Computed values

r2SCAN gives an In atom (bonded to 5 O; 3.97 Å from the defect) at an O vacancy (charge 0; the missing O was bonded to 2 In and 2 Zn; nearest metals In at 1.5 Å, Zn at 2.3 Å, In at 2.3 Å, Zn at 3.3 Å and Ga at 3.4 Å) in reduced-density amorphous InGaZnO4 (ρ = 5.24 g cm⁻³) (remark: such values missed their lab check, which had only other elements; a learned potential made the glass) an indium-115 quadrupolar coupling C_Q of -262 MHz and a quadrupolar asymmetry parameter ηQ of 0.55.